Simulation summary

crystal & space group & case & method & remark & result \\
\hline
triclinic Cd$_{2}$B$_{2}$O$_{5}$ & P$\bar{1}$, triclinic & copper incorporated on the cadmium sublattice ($\mathrm{Cu_{Cd}}$) (site 2 of 2), 1 in 8 & DFT (r2SCAN) & - & calculated widest gap near the Fermi level 1.446 eV; calculated gap between filled and empty levels 1.446 eV \\
hexagonal PbMgSSe & P$\bar{6}$m2, hexagonal & - & SCAN & doubtful & mean electron effective mass 0.70 electron masses \\